We ran HSE06 on ZnSO4 (space group I-42m) and found that its theoretical VBM–CBM gap is 6.05 eV.

We ran r2SCAN+rVV10 on Sb2O3 (space group #4) (without spin polarization) and found that its mass per unit volume is 5.73 g cm⁻³ and its E_coh per atom is 4.21 eV per atom. When Sb2O3 (phase not stated) is measured, the cohesive energy is 4.14 eV per atom (heats of formation). When Sb2O3 (valentinite, Pccn) is measured, the density is 5.8 g/cm³.

We ran r2SCAN+U on Co2VO4 (space group Cm) and found that its mass per unit volume is 5.23 g cm⁻³ and its decomposition energy ΔE_d (compound minus competing phases) is 54 meV per atom.

When FeB (space group #63) is calculated with PBE, the mass per unit volume is 6.94 g cm⁻³, the decomposition energy ΔE_d (compound minus competing phases) is 6 meV per atom, the E_coh per atom is 5.96 eV per atom and the density of states at the Fermi level is 0.78 per eV per atom. When FeB (orthorhombic, Pnma) is measured, the density is 6.7 g/cm³.

When Dy2Se3 (space group #62) is calculated with PBE, the E_f is -1.87 eV per atom. In the lab, Dy2Se3 (phase not stated) shows a formation enthalpy of -964 kJ/mol (direct synthesis calorimetry).

When CrBrCl (space group #31) is calculated with r2SCAN+rVV10, the magnetization M is 0.00 μ_B/atom.

When half-Heusler LiZnAs is calculated with r2SCAN, the V/N is 16.8 A^3/atom.

When GdMoC2 (space group P63/mmc) is calculated with LDA, the magnetization M is 0.00 μ_B/atom.